Calculated properties

B₂NiTa [Pnma, no. 62]; r2SCAN+rVV10; theoretical density: 11.52 g/cm³; ΔE vs. competing phases: -50 meV/atom; cohesive energy of the solid: 7.15 eV atom⁻¹; total density of states (TDOS) at EF: 0.20 per eV per atom; vs measured: B2NiTa (phase not stated): density = 10.1 g/cm³
Br₆Na₃Sc [P3̄1c, no. 163]; r2SCAN+rVV10; theoretical density: 3.40 g/cm³; ΔE vs. competing phases: 13 meV/atom; cohesive energy of the solid: 3.50 eV atom⁻¹
In₂Mg₃Se₆ [R3, no. 146]; DFT (r2SCAN); theoretical density: 4.15 g/cm³; ΔE vs. competing phases: 27 meV/atom; cohesive energy of the solid: 3.39 eV atom⁻¹
Al₇La₂₄MoO₄₈ [Cm, no. 8]; hybrid DFT (HSE06); theoretical density: 5.84 g/cm³; ΔE vs. competing phases: 42 meV/atom
ordered Hf₀.₃₇₅Zr₀.₆₂₅N [R3̄m, no. 166]; DFT (r2SCAN); theoretical density: 9.64 g/cm³; ΔE vs. competing phases: 41 meV/atom; cohesive energy of the solid: 7.31 eV atom⁻¹; total density of states (TDOS) at EF: 0.30 per eV per atom
Gd₂K₂Sb₂Se₉ [C2/m, no. 12]; r2SCAN+rVV10; theoretical density: 5.36 g/cm³; ΔE vs. competing phases: -22 meV/atom; cohesive energy of the solid: 3.89 eV atom⁻¹
MoNZr [P4/nmm, no. 129]; DFT (r2SCAN); theoretical density: 8.31 g/cm³; ΔE vs. competing phases: 12 meV/atom; cohesive energy of the solid: 6.66 eV atom⁻¹; total density of states (TDOS) at EF: 0.16 per eV per atom
As₁₆RuSb₁₆Sn₁₅Zn₁₆ [P1, no. 1]; r2SCAN+rVV10; theoretical density: 5.72 g/cm³; ΔE vs. competing phases: 43 meV/atom; cohesive energy of the solid: 2.93 eV atom⁻¹
BMg₃N₃ [P6₃cm, no. 185]; DFT (r2SCAN); theoretical density: 2.41 g/cm³; cohesive energy of the solid: 4.71 eV atom⁻¹; vs measured: BMg3N3 (tetragonal, high-pressure phase): density = 2.75 g/cm³
Al₄CaO₈Pb [P2₁, no. 4]; DFT (r2SCAN); theoretical density: 4.24 g/cm³; ΔE vs. competing phases: 32 meV/atom; cohesive energy of the solid: 6.00 eV atom⁻¹
CrGaTe₃ [R3̄, no. 148]; r2SCAN+rVV10; theoretical density: 5.87 g/cm³; ΔE vs. competing phases: 89 meV/atom; cohesive energy of the solid: 3.19 eV atom⁻¹; total density of states (TDOS) at EF: 0.05 per eV per atom
HIRb₂Se [P2₁/m, no. 11]; r2SCAN+rVV10; theoretical density: 3.46 g/cm³; ΔE vs. competing phases: 11 meV/atom; cohesive energy of the solid: 2.81 eV atom⁻¹
AlTa₈ [I4/mmm, no. 139]; DFT (PBEsol); theoretical density: 15.57 g/cm³; ΔE vs. competing phases: 51 meV/atom; total density of states (TDOS) at EF: 1.08 per eV per atom
Hf₂N₃Sc [P3̄m1, no. 164]; revTPSS; theoretical density: 10.70 g/cm³; total density of states (TDOS) at EF: 0.25 per eV per atom
Nb₂S [P4/nmm, no. 129]; DFT (r2SCAN); theoretical density: 6.83 g/cm³; ΔE vs. competing phases: 28 meV/atom; cohesive energy of the solid: 6.04 eV atom⁻¹; total density of states (TDOS) at EF: 0.70 per eV per atom
CRu₂₄Sc₃₆Zn₁₂ [Fmm2, no. 42], no spin; DFT (r2SCAN); theoretical density: 6.48 g/cm³; cohesive energy of the solid: 4.96 eV atom⁻¹; total density of states (TDOS) at EF: 0.559 per eV per atom